Calculations on the Σ3 (111)[1-10] symmetric tilt grain boundary in fluorite CoSi2 (pulled along its normal at 0 K with the lateral lattice held, 30-site bicrystal 3.8 Å across at its narrowest with boundaries 15 Å apart, 450 eV cutoff) with r2SCAN (remark: not checked against measurements; a lower structure of the boundary may exist; the cell has a further fault beside this boundary; usually a few % past an instability) yield a peak normal stress σ_max in an ab initio tensile test of 28.7 GPa. With DD-RSH-CAM, we obtain for a carbon substitutional on gallium in luzonite Ga3AlAs4 [P-43m] (alloy with an ordered atomic arrangement) (remark: this method missed its lab check on levels) a zero-phonon transition energy for hole capture by the q = 0 defect of 1.19 eV, a Franck–Condon shift for hole capture at charge 0 of 0.16 eV, a mean phonon energy of the q → q + 1 hole-capture transition with q = 0 of 30 meV, a lower bound on the Huang–Rhys factor S for hole capture in charge state 0 of 5.3, a ΔEb (classical, nonradiative hole capture, q = 0) of 1.62 eV and a luminescence peak if a centre of charge 0 captures a hole radiatively of 1.02 eV. Calculations on Mg on In's site next to N on O's site in bixbyite In2O3 [Ia-3] (charge +2, spin 1, on the In site with 6 O at a mean 2.19 Å, about C1 symmetry, nucleus: In with 5 O at 2.07 to 2.19 Å, 3.07 Å from the atom with the most spin) with HSE06 yield an indium-115 quadrupole coupling constant eQV_zz/h of -118 MHz, a quadrupolar asymmetry parameter ηQ of 0.60, a spin density integrated over the atom's Voronoi cell of 0.001 electrons, an atomic s spin population ρs (PAW sphere) of -0.001 electrons and a PAW-sphere p spin population of the atom of -0.001 electrons. Calculations on a vacant zinc site adjacent to gallium on the zinc site in InGaZnO4 [P2/m] (no cation disorder, net spin moment per supercell 1 μB in charge state +2 and 0 μB in charge state +1) with r2SCAN + one-dimensional multiphonon theory with HSE06 coupling (remark: one charge is never the lowest (negative U); from an extrapolated curve; depends on where the coupling is taken; such values missed their lab check badly, and real capture can be far faster) yield a hole trapping cross-section at 300 K, direct multiphonon mechanism, trap charge +1 before capture of 2.3e-22 cm². With LAK on r2SCAN geometries, we obtain for crystalline InGaZnO4 (R3m) containing 4.9×10²⁰ cm⁻³ of substitutional Ge on 4% of the In positions (crystal with separate Ga and Zn layers, neutral dopants in a periodic supercell, undoped r2SCAN lattice parameters, without SOC) (remark: the same calculation in HSE06 missed its lab check) a Fermi level position above the VBM of 2.674 eV, an upward shift of the absorption onset energy of 0.698 eV, a m*_opt (electrons) of 0.362 m₀ and an unscreened plasma energy ħω_p of 1.37 eV. Calculations on substitutional Hf on an Zn site near the amorphous HfO2/amorphous InGaZn4O7 interface (1.5 Å into the amorphous InGaZn4O7 from interface 1, at a site bonded to 4 O, Fermi level at the VBM of amorphous InGaZn4O7, against hcp Hf and hcp Zn) with r2SCAN (remark: one site in one model; includes a wider rearrangement of the stack; not converged with the cell's size; not checked against measurements) yield an E_f (q = +2) of -8.80 eV. Calculations on the reaction O-In(acac)2* + H2O → O-In(OH)(acac)* + Hacac (co-reactant's ligand exchange; following O-H* + In(acac)3 → O-In(acac)2* + Hacac; the grafted In is bonded to one O and one OH of the surface) on OH-terminated α-cristobalite SiO2(101) with 4.9 OH nm⁻² as single silanols (in-plane supercell area of 1.63 nm²) with r2SCAN+rVV10 yield an energy of the slab's highest occupied state with respect to vacuum after reaction and desorption of any gaseous byproduct of -6.44 eV, a slab LUMO energy relative to vacuum after the reaction step (any gaseous product removed) of -2.65 eV and a shift in the cell's dipole toward the vacuum after the step and purge of any gaseous product, referenced to the pre-step surface of 0.36 e Å. With rev-vdW-DF2//r2SCAN+rVV10, we obtain for C2H6 on the bare GaAs(110) surface (adsorbed as the whole molecule, 0.74 per square nanometre) (remark: the same calculation in r2SCAN+rVV10 missed its lab check) an Ead (negative values indicate attraction to the surface) of -0.23 eV. Calculations on a titanium substitutional on hafnium adjacent to an aluminum substitutional on hafnium in ferroelectric orthorhombic HfO2 (charge 0, spin 1/2, about C1 symmetry, nucleus: O with 1 Ti at 1.84 Å and 2 Hf at 2.23 to 2.37 Å, 2.76 Å from the atom with the most spin) with DD-PBE0 on HSE06 geometries (remark: a lower, rearranged state exists; the electron may be partly the host's own) yield an isotropic part of the ¹⁷O hyperfine tensor of -6.74 MHz, an electron–nuclear dipolar coupling constant T for ¹⁷O (A∥ = A_iso + 2T) of -5.96 MHz, a ¹⁷O quadrupole coupling constant of 2.00 MHz and a spin density integrated over the atom's Voronoi cell of 0.034 electrons. Calculations on the elementary step SiI3OH* + * → SiI3* + OH* on Si-terminated Mo5Si3(110) with harmonic transition-state theory on optB88-vdW//rev-vdW-DF2 (remark: the same calculation in rev-vdW-DF2 missed its lab check on barriers; an adsorbed state has a lower form, perhaps behind a barrier; the path may rise further; only an estimate, as no saddle converged) yield a log10 of the forward rate coefficient in s⁻¹ at 200 °C of 10.6, a log10 of the forward rate coefficient in s⁻¹ at 300 °C of 11.0 and a log10 of the forward rate coefficient in s⁻¹ at 400 °C of 11.3. Calculations on interstitial Na at the perfect screw dislocation in Si [Fd-3m] (Burgers vector 1/2⟨110⟩, line along ⟨110⟩, core structure: glide set, reconstructed with a double period, one defect per 15.4 Å of line) with HSE06 on r2SCAN geometries (remark: the same calculation in r2SCAN missed its lab check; the clean core has a lower form, which was corrected for) yield a dislocation binding energy of the defect with charge +1, positive if attractive of 1.36 eV. With HSE06 ΔSCF on r2SCAN+rVV10 geometries, we obtain for a surface O atom (bonded to 2 H and Al; donating an H bond to O; 0.3 Å below the adsorbate-free surface's top heavy atom) beside intact adsorbed pyridine on hydroxylated α-Al2O3(0001) substrate with 5.1 × 10¹⁴ terminal and 5.1 × 10¹⁴ bridging OH groups per cm² (0.73 nm⁻² coverage) (remark: a bond of the surface opens) an O 1s BE (vs. E_vac of the adsorbate-free surface, one-point calibration to experiment) of 539.36 eV and a ΔBE(O 1s) vs. the substrate peak of 2.87 eV. With G0W0@ωB97X-D3(BJ)//ωB97X-D3(BJ), we obtain for gaseous Ir(MeCp)(CO)2 (name: dicarbonyl(methylcyclopentadienyl)iridium) (remark: not checked against measurements) an ionization energy of occupied level 7, counted from the highest, degenerate levels grouped of 13.1 eV, an ionization energy of occupied level 8, counted from the highest, degenerate levels grouped of 13.4 eV, an ionization energy of occupied level 9, counted from the highest, degenerate levels grouped of 13.4 eV, an ionization energy of occupied level 10, counted from the highest, degenerate levels grouped of 14.0 eV, an ionization energy of occupied level 11, counted from the highest, degenerate levels grouped of 14.6 eV and an ionization energy of occupied level 12, counted from the highest, degenerate levels grouped of 14.8 eV. With PBEsol, we obtain for migration of the Cl_{O}–Va_{O} pair in rutile GeO2 [P4_2/mnm] (path: the lowest for long-range travel, charge +1) (remark: not checked against measurements) a lowest principal component of the activation elastic dipole tensor, transition state minus the orientation average of the ground state (positive if the crystal expands) of 15.7 eV, a ΔP2 (ΔP1 ≤ ΔP2 ≤ ΔP3), principal values of the saddle-point elastic dipole minus the orientation-averaged ground-state dipole, positive = expansive of 28.8 eV and a largest eigenvalue of ΔPij = Pij(saddle) − ⟨Pij(ground state)⟩ averaged over orientations (positive for lattice expansion) of 31.2 eV. Calculations on the ligand transfer F* + AlCl(CH3)2 → CH3* + AlFCl(CH3), which hands CH3 to a top Ga atom (originally bonded to 5 F) on GaF3(01-12) at its fivefold site (2.01 nm² cell) with ωB97M-V//r2SCAN+rVV10 (remark: r2SCAN+rVV10 missed its lab check on barriers; a more strongly bound state lies off this path) yield an overall activation barrier including product desorption (maximum energy increase from any state to a subsequent one) of 2.31 eV. With transition-state theory on r2SCAN+rVV10, we obtain for the reaction Si-CH3 + H2S → Si-SH + CH4 of one molecule with one Si-CH3 bond in amorphous organosilicate dielectric (SiCOH) averaging 0.33 methyl groups per silicon atom (simulated as Si30C10O55H30) (one bond chosen as representative, 1.84 Å long, coordination 3 O + 1 C at the attacked Si and 3 H + 1 Si at the leaving C, angles to the bond at that C 110°, 111°, 111°) (remark: not checked against measurements; the glass is a bond-switching model; the saddle has a second imaginary mode; no tunnelling or back reaction) a common logarithm of the preexponential factor A in s⁻¹ (T = 25 °C, zero-point contribution included) of 12.2, a log10(k/s⁻¹) at 400 °C, with the molecule already next to the bond of -9.5, a log10 of the rate in s⁻¹, normalized per bond, at the equilibrium gas loading for 1 bar and 400 °C of -13.0, a common logarithm of the preexponential factor A in s⁻¹ (T = 400 °C, zero-point contribution included) of 11.7, a log10(k/s⁻¹) at 900 °C, with the molecule already next to the bond of -0.6 and a log10 of the rate in s⁻¹, normalized per bond, at the equilibrium gas loading for 1 bar and 900 °C of -4.8. Calculations on a free-standing 1.56 nm diameter [2-1-10] nanowire of TaN [P-6m2] (52 atoms per repeat, as Ta26N26) with r2SCAN (remark: magnetic here, unlike the bulk, perhaps spuriously; another spin state competes) yield a maximum atomic magnetic moment of 0.49 μ_B, an algebraically smallest magnetic moment on any atom (largest moment defined as positive) of -0.03 μ_B and a net total of the atom-resolved magnetic moments (52-atom cell) of 2.48 μ_B. Calculations on the reaction (CH3)2NNH2* → CH3N(CH2)NH2* + H* on Mo(110) precovered with 2.9 (CH3)3CN per nm² (1.75 nm² cell) with r2SCAN+rVV10//rev-vdW-DF2 (remark: the same calculation in rev-vdW-DF2 missed its lab check on clean surfaces' barriers; the clean surface's cell may differ in width) yield a transition-state destabilization relative to the clean surface, both energies referenced to the gas (positive = less stable) of 1.19 eV. Calculations on perovskite BaZrO3 with 2 Nd substituting for Ba and 1 Ba vacancy per 8 formula units (lowest-energy supercell configuration found, free of stress, orthorhombic Pmm2, pseudocubic cell edges a ≤ b ≤ c) with r2SCAN+rVV10 (remark: this method missed its lab check; the cell is polar, so this may be a frozen ferroelectric's response) yield an a-axis soft-mode frequency of 84 cm⁻¹, a frequency of the b-polarised soft phonon of 229 cm⁻¹, a frequency of the soft mode polarized along c of 48 cm⁻¹, a soft-mode share of the a-axis lattice permittivity of 0.11, a relative weight of the soft mode in the phonon part of the permittivity (E ∥ b) of 0.20 and a ratio of the soft-mode dielectric strength to the ionic permittivity along c of 0.20. With HISS, we obtain for Sr on La's site in rhombohedral LaAlO3 [R-3c] (net spin 2 μB at charge +1 and 1 μB at charge 0) (remark: such values missed their lab check) a vertical emission energy for radiative capture of an electron by the defect in charge state +1 of 4.40 eV and a vertical optical transition energy for hole ionization at q = +1 of 1.76 eV. With HSE06 ΔSCF, we obtain for a Ga atom (bonded to 4 O at 1.82 to 1.91 Å; 3.2 Å from the defect's centre; 4.0 Å into the amorphous InGaZnO4 from the interface) at an O vacancy (charge 0; 2.4 Å into the amorphous InGaZnO4 from the interface) in a stack of non-crystalline HfO2 layer over a non-crystalline InGaZnO4 underlayer (remark: atoms' shifts narrowly missed their lab check; one small model of the interface; includes a wider rearrangement of the stack; atoms move off their sites) a Ga 2p BE shift (reference: mean peak position inside the amorphous InGaZnO4, defect absent) of 0.15 eV. Calculations on a ferroelectric o-phase (Pca21) Hf0.5Zr0.5O2 (001) layer between two grounded Ru (0001) contacts (8 cation planes thick, ordered alloy, hcp Ru strained to fit the film, abrupt single-domain model, polarization counted from cubic fluorite, polarized from bottom to top, with one O moved from the film's outermost layer into the electrode at the bottom interface, one per 79 Å², neutral cell, planes counted from the interface that the polarization points away from) with r2SCAN+rVV10 (remark: not checked against measurements; the electrode is strained by up to 5.9%) yield a change in band position relative to the Fermi level in cation plane 7 on introducing the defect of -0.01 eV and a change in band position relative to the Fermi level in cation plane 8 on introducing the defect of 0.01 eV. With harmonic transition-state theory on r2SCAN+rVV10//rev-vdW-DF2, we obtain for *CHC(CF3)O → *CC(CF3)O + *H over Rh(100) (remark: the same calculation in rev-vdW-DF2 missed its lab check on barriers) a log10 of the forward rate coefficient in s⁻¹ at 200 °C of 5.1, a log10 of the forward rate coefficient in s⁻¹ at 300 °C of 6.6, a log10 of the forward rate coefficient in s⁻¹ at 400 °C of 7.7 and a log10 of the reverse reaction rate per site in s⁻¹ at unit coverages and 300 °C of 6.8. With PBE0-D3(BJ)//ωB97X-D3(BJ), we obtain for the InCl2⁺ + hmds + 2 e⁻ channel of gas-phase electron-impact ionization of InCl2(hmds) (hmds: bis(trimethylsilyl)amido) (remark: not checked against measurements) an Eth (thermochemical, 0 K) of 11.33 eV. With RPBE, we obtain for an O vacancy near the interface of a-Al2O3 on ML MoS2 (2.1 Å into the amorphous Al2O3 from interface 1, total charge 0, reaction: the O vacancy + H2 → 2 H on its cations) (remark: one path at one site in one model; may include a change elsewhere in the stack; not checked against measurements) an initial-state energy relative to the isolated neutral site and gas-phase H2 of 0.71 eV, a transition-state energy relative to the isolated neutral site and gas-phase H2 of 1.31 eV and a formation energy of the final state from the neutral site and gas-phase H2 of 0.04 eV. Calculations on the formation of Al(CH3CH(CH2)CH3)3Cl* and RuCl3* from Al(CH3CH(CH2)CH3)3* and RuCl4* on the Al/Ru termination of RuAl(110) with harmonic transition-state theory on rev-vdW-DF2 (remark: this method missed its lab check on barriers; only an estimate, as no saddle converged; further bonds break past the saddle) yield a log10 of the forward reaction rate per site in s⁻¹ at unit coverages and 200 °C of -4.5, a log10 of the forward reaction rate per site in s⁻¹ at unit coverages and 300 °C of -1.4, a log10 of the forward reaction rate per site in s⁻¹ at unit coverages and 400 °C of 0.8 and a log10 of the reverse reaction rate per site in s⁻¹ at unit coverages and 300 °C of 8.4. With rev-vdW-DF2, we obtain for the surface reaction TiCl4(ads) + SiH3(ads) → TiCl3(ads) + SiH3Cl(ads) on Si/Ti-terminated Ti5Si3(0001) (remark: this method missed its lab check; the program warned about an electronic state; a much lower path may exist; only an estimate, as no saddle converged; further bonds break past the saddle) a transition-state energy relative to the separately adsorbed reactants of 3.04 eV. Calculations on a Hf atom (in C6H16HfN2; bonded to 2 N, and to 3 O of the surface) of the adsorbed product of the step O-H* + O-Hf(NEtMe)3* → (O)2Hf(NEtMe)2* + HNEtMe (earlier: Hf(NEtMe)4 binds at O-H and loses NEtMe as HNEtMe) on amorphous Ta2O5 with 4.7 OH groups/nm² (0.79 nm⁻² coverage) with r2SCAN ΔSCF on r2SCAN+rVV10 geometries (remark: its lab check passed, but had no case like this; one small patch, and a learned potential made the glass; the surface is metastable, as it has a lower form; its calibration, in a metal, may not carry over; the product may have lower forms; less sure for a transition metal in a compound) yield a Hf 4f7/2 BE (vs. E_vac of the adsorbate-free surface, one-point calibration to experiment) of 20.41 eV. Calculations on the 18 Zn atoms in amorphous In-Ga-Zn-O (In:Ga:Zn = 1:2:1) (non-defective cell, melt-quench realization 5) with r2SCAN (remark: such values missed their lab check; a learned potential made the glass) yield an avg. ⁶⁷Zn QCC magnitude (C_Q, all sites) of 17.9 MHz, an average absolute ⁶⁷Zn NQCC (C_Q) across the 13 sites bonded to 4 O atoms of 18.8 MHz and an average absolute ⁶⁷Zn NQCC (C_Q) across the 5 sites bonded to 5 O atoms of 15.4 MHz. Calculations on CH3CH2OH(ads) → CH3CHOH(ads) + H(ads) on Ru(0001) with 1.3 nm⁻² of preadsorbed hexafluoroacetylacetonate (1.59 nm² cell, hfac: hexafluoroacetylacetonate) with optB88-vdW//rev-vdW-DF2 (remark: the same calculation in rev-vdW-DF2 missed its lab check on clean surfaces' barriers; the clean surface's cell may differ in width) yield a transition-state destabilization relative to the clean surface, both energies referenced to the gas (positive = less stable) of -0.32 eV. Calculations on a platinum substitutional on rhodium in RhSi [Pnma] with RPBE on r2SCAN geometries (remark: not checked against measurements) yield a heat of solution of platinum (references: bulk Pt and bulk Rh) of 0.17 eV. With r2SCAN, we obtain for an O dangling bond (backed by one Si) near the interface of SiO2 on Si0.75Ge0.25(110) strained to Si (5.7 Å into the amorphous SiO2 from interface 1, total charge 0, reaction: O-H + H′2 → O-H′ + HH′) (remark: one path at one site in one model; only H's modes are counted; the same calculation in HSE06 missed its lab check) a ZPE correction to the forward barrier (H) of -0.046 eV, a zero-point energy contribution to the forward reaction barrier for deuterium of -0.032 eV, a change in reverse barrier height due to zero-point energy, H case of -0.046 eV, a zero-point correction to the reverse barrier with deuterium of -0.033 eV, a ZPE(final state) − ZPE(initial state), H isotope of 0.000 eV and a ΔE_ZPE (reaction, D) of 0.000 eV.